DFT results

Pca2₁ Hf0.5Zr0.5O2 with 6.25% Sc on cation sites, compensated by vacancies on 1.56% of O sites, (111)-oriented film, ε = -3% (biaxial), one Hf15Zr15Sc2O63 special quasirandom structure, monodomain, x1 along the long cell axis, x3 along P referenced to fluorite by PBEsol (remark: not checked against measurements) -> 33 component of the piezoelectric stress tensor e -1.99 C/m2, 31 component of the piezoelectric stress tensor e -0.59 C/m2, 32 component of the piezoelectric stress tensor e -1.72 C/m2, 15 component of the piezoelectric stress tensor e -0.04 C/m2, 24 component of the piezoelectric stress tensor e 0.82 C/m2
Pca2₁ ZrO2 with 18.8% Bi on cation sites, compensated by vacancies on 4.69% of O sites, fully relaxed (zero stress), one Zr26Bi6O61 SQS realization, single ferroelectric domain, Voigt axes 1 ∥ long lattice vector and 3 ∥ P counted from fluorite by HSE06 (remark: not checked against measurements; a more distorted form of the stress-free polar phase is lower) -> 33 component of the piezoelectric stress tensor e -0.95 C/m2, 31 component of the piezoelectric stress tensor e -2.23 C/m2, 32 component of the piezoelectric stress tensor e -2.55 C/m2, 15 component of the piezoelectric stress tensor e -0.38 C/m2, 24 component of the piezoelectric stress tensor e 0.05 C/m2
wurtzite GaN with Hf on 18.8% of the cation sites and compensating vacancies on 6.25% of the cation sites, stress-free, one quasi-random Ga36Hf9N48 cell, single domain by PBEsol (remark: not checked against measurements; functionals disagree widely) -> 33 component of the piezoelectric stress tensor e 1.13 C/m2
polar orthorhombic (Pca21) ZrO2 with Al on 3.12% of the cation sites, Y on 3.12% of the cation sites and compensating vacancies on 1.56% of the O sites, stress-free, one quasi-random Zr30AlYO63 cell, single domain, axis 1 the long one and 3 along the polarization as counted from fluorite by r2SCAN (remark: not checked against measurements) -> 33 component of the piezoelectric stress tensor e -1.46 C/m2, 31 component of the piezoelectric stress tensor e -1.91 C/m2, 32 component of the piezoelectric stress tensor e -1.74 C/m2, 15 component of the piezoelectric stress tensor e -0.26 C/m2, 24 component of the piezoelectric stress tensor e 0.80 C/m2
Pca2₁ HfO2 with 6.25% Er on cation sites, compensated by vacancies on 1.56% of O sites, (001)-oriented film, ε = 0% (biaxial), one Hf30Er2O63 special quasirandom structure, monodomain, x1 along the long cell axis, x3 along P referenced to fluorite by r2SCAN (remark: not checked against measurements) -> 33 component of the piezoelectric stress tensor e -1.20 C/m2, 31 component of the piezoelectric stress tensor e -1.59 C/m2, 32 component of the piezoelectric stress tensor e -1.37 C/m2, 15 component of the piezoelectric stress tensor e -0.25 C/m2, 24 component of the piezoelectric stress tensor e 0.59 C/m2
wurtzite ZnO alloyed with Mg at 50% of the cation sites, film orientation (0001), 0% biaxial strain, single quasi-random Zn24Mg24O48 supercell, mono-domain by r²SCAN+rVV10 (remark: not checked against measurements) -> 33 component of the piezoelectric stress tensor e 1.54 C/m2, 31 component of the piezoelectric stress tensor e -0.66 C/m2, 15 component of the piezoelectric stress tensor e -0.46 C/m2, e31,eff of a substrate-clamped thin film -1.57 C/m2
wurtzite ZnO with Ca on 25% of the cation sites, (0001) film at 0% biaxial strain, one quasi-random Zn36Ca12O48 cell, single domain by LDA (remark: not checked against measurements) -> 33 component of the piezoelectric stress tensor e 1.84 C/m2, 31 component of the piezoelectric stress tensor e -0.65 C/m2, 15 component of the piezoelectric stress tensor e -0.45 C/m2, e31,eff of a substrate-clamped thin film -2.04 C/m2
wurtzite GaN with Zn on 18.8% of the cation sites and compensating vacancies on 6.25% of the N sites, stress-free, one quasi-random Ga39Zn9N45 cell, single domain by r²SCAN+rVV10 (remark: not checked against measurements) -> 33 component of the piezoelectric stress tensor e 0.85 C/m2, 31 component of the piezoelectric stress tensor e -0.46 C/m2, 15 component of the piezoelectric stress tensor e -0.30 C/m2, e31,eff of a substrate-clamped thin film -0.70 C/m2
Pca2₁ ZrO2 with 6.25% Gd on cation sites, compensated by vacancies on 1.56% of O sites, (001)-oriented film, ε = -1% (biaxial), one Zr30Gd2O63 special quasirandom structure, monodomain, x1 along the long cell axis, x3 along P referenced to fluorite by PBEsol (remark: not checked against measurements; functionals disagree widely) -> 33 component of the piezoelectric stress tensor e -0.76 C/m2
Si-doped wurtzite Al0.67Sc0.33N with Si on 6.25% of cation sites and charge-compensating vacancies on 2.08% of cation sites, zero pressure, one Al28Sc16Si3N48 SQS, single-domain state by PBEsol (remark: not checked against measurements) -> 33 component of the piezoelectric stress tensor e 2.53 C/m2, 31 component of the piezoelectric stress tensor e -0.65 C/m2, 15 component of the piezoelectric stress tensor e -0.31 C/m2, e31,eff of a substrate-clamped thin film -2.37 C/m2
Gd/Ta co-substituted Pca2₁ ZrO2 (Gd on 3.12% of cation sites, Ta on 3.12% of cation sites), fully relaxed (zero stress), one Zr30GdTaO64 SQS realization, single ferroelectric domain, Voigt axes 1 ∥ long lattice vector and 3 ∥ P counted from fluorite by HSE06 (remark: not checked against measurements) -> 33 component of the piezoelectric stress tensor e -1.48 C/m2, 31 component of the piezoelectric stress tensor e -2.19 C/m2, 32 component of the piezoelectric stress tensor e -1.82 C/m2, 15 component of the piezoelectric stress tensor e -0.34 C/m2, 24 component of the piezoelectric stress tensor e 0.67 C/m2
Pca2₁ Hf0.5Zr0.5O2 with 6.25% Ga on cation sites, compensated by vacancies on 1.56% of O sites, (001)-oriented film, ε = -2% (biaxial), one Hf15Zr15Ga2O63 special quasirandom structure, monodomain, x1 along the long cell axis, x3 along P referenced to fluorite by r²SCAN+rVV10 (remark: not checked against measurements) -> 33 component of the piezoelectric stress tensor e -0.47 C/m2, 31 component of the piezoelectric stress tensor e -0.47 C/m2, 32 component of the piezoelectric stress tensor e -1.62 C/m2, 15 component of the piezoelectric stress tensor e 0.04 C/m2, 24 component of the piezoelectric stress tensor e 0.97 C/m2
wurtzite Al0.67Sc0.33N alloyed with B at 8.33% of the cation sites, zero pressure, one Al28Sc16B4N48 SQS, single-domain state by r2SCAN (remark: not checked against measurements) -> 33 component of the piezoelectric stress tensor e 2.04 C/m2, 31 component of the piezoelectric stress tensor e -0.75 C/m2, 15 component of the piezoelectric stress tensor e -0.24 C/m2, e31,eff of a substrate-clamped thin film -2.01 C/m2
Si-doped wurtzite AlN with Si on 6.25% of cation sites and charge-compensating vacancies on 2.08% of cation sites, film orientation (0001), -3% biaxial strain, single quasi-random Al44Si3N48 supercell, mono-domain by r2SCAN (remark: not checked against measurements) -> 33 component of the piezoelectric stress tensor e 0.99 C/m2, 31 component of the piezoelectric stress tensor e -0.74 C/m2, 15 component of the piezoelectric stress tensor e -0.53 C/m2, e31,eff of a substrate-clamped thin film -0.97 C/m2
(Ca, Si)-codoped w-AlN with Ca on 8.33% and Si on 8.33% of cation sites, film orientation (0001), +1% biaxial strain, single quasi-random Al40Ca4Si4N48 supercell, mono-domain by r2SCAN (remark: not checked against measurements) -> 33 component of the piezoelectric stress tensor e 1.66 C/m2, 31 component of the piezoelectric stress tensor e -0.46 C/m2, 15 component of the piezoelectric stress tensor e -0.28 C/m2, e31,eff of a substrate-clamped thin film -1.04 C/m2
wurtzite AlN alloyed with Sc at 8.33% of the cation sites, film orientation (0001), -3% biaxial strain, single quasi-random Al44Sc4N48 supercell, mono-domain by PBEsol (remark: not checked against measurements) -> 33 component of the piezoelectric stress tensor e 1.15 C/m2, 31 component of the piezoelectric stress tensor e -0.79 C/m2, 15 component of the piezoelectric stress tensor e -0.55 C/m2, e31,eff of a substrate-clamped thin film -1.16 C/m2